Simulation summary

WC run on Ta₂Nb₂VN₅ in P3m1 finished: N(E) within ~0.2 eV of EF = 0.106 states/eV per atom
HSE06 run on HfCu₂ in P6/mmm finished: N(E) within ~0.2 eV of EF = 0.336 states/eV per atom, average Fermi velocity = 5.647 10⁵ m/s
HSE06 run on YSc₂Pd₃ in P4/mmm finished: N(E) within ~0.2 eV of EF = 0.529 states/eV per atom
PBEsol run on TaAgZn₂ in P4mm finished: N(E) within ~0.2 eV of EF = 0.324 states/eV per atom, average Fermi velocity = 6.897 10⁵ m/s, arithmetic mean of the Voigt and Reuss shear moduli = 60.95 GPa, E_VRH = 159.5 GPa, elastic stiffness coefficient c11 = 231.9 GPa, elastic stiffness coefficient c12 = 94.45 GPa
HISS run on NbPt₂ in Immm, ε_[010] = +3%, uniaxial finished: N(E) within ~0.2 eV of EF = 0.391 states/eV per atom, average Fermi velocity = 8.405 10⁵ m/s, energy relative to the unstrained structure = 10.38 meV/atom, uniaxial tensile stress (negative in compression) = 7.438 GPa
HSE12s run on IrAgCu₃ in Cm finished: N(E) within ~0.2 eV of EF = 0.393 states/eV per atom
vdW-DF2 run on TiVTa₂C₄ in P2/m finished: N(E) within ~0.2 eV of EF = 0.469 states/eV per atom
AM05 run on Mn2InGe in P4/mmm finished: N(E) within ~0.2 eV of EF = 0.592 states/eV per atom, average Fermi velocity = 3.083 10⁵ m/s, spin polarisation in the vicinity of the Fermi level = -15.77 %, largest local magnetic moment (spin contribution) = 1.887 Bohr magnetons
TPSS run on PdAuIn2 in P-3m1, -3% biaxial strain in the (0001) plane finished: N(E) within ~0.2 eV of EF = 0.486 states/eV per atom, average Fermi velocity = 8.333 10⁵ m/s
HSE12s+SOC run on LuCuGa in P6₃/mmc finished: N(E) within ~0.2 eV of EF = 0.400 states/eV per atom
v2-sregTM run on Ta₃Co₂In₃ in P6̄2m finished: N(E) within ~0.2 eV of EF = 0.341 states/eV per atom, spin polarisation in the vicinity of the Fermi level = -26.93 %, largest local magnetic moment (spin contribution) = 0.969 Bohr magnetons
r2SCAN run on CuPt₃ in Pmmm finished: N(E) within ~0.2 eV of EF = 1.273 states/eV per atom, average Fermi velocity = 2.858 10⁵ m/s, arithmetic mean of the Voigt and Reuss shear moduli = 58.64 GPa, E_VRH = 162.8 GPa, Poisson's ratio νH in the Hill approximation = 0.388, polycrystalline longitudinal elastic wave velocity vl = 4.156 km/s
v2-sregTM run on HfNbCr4 in F-43m, +3% biaxial strain in the (110) plane, other dimensions held finished: N(E) within ~0.2 eV of EF = 0.649 states/eV per atom
PBEsol run on FePb in P6/mmm finished: N(E) within ~0.2 eV of EF = 0.775 states/eV per atom, spin polarisation in the vicinity of the Fermi level = -22.88 %, largest local magnetic moment (spin contribution) = 2.328 Bohr magnetons
HISS+SOC run on IrCd₂ in Fm3̄m finished: N(E) within ~0.2 eV of EF = 0.348 states/eV per atom, average Fermi velocity = 6.533 10⁵ m/s
PBEsol+D3 run on BaAuZn₂Ga in I4mm finished: N(E) within ~0.2 eV of EF = 0.557 states/eV per atom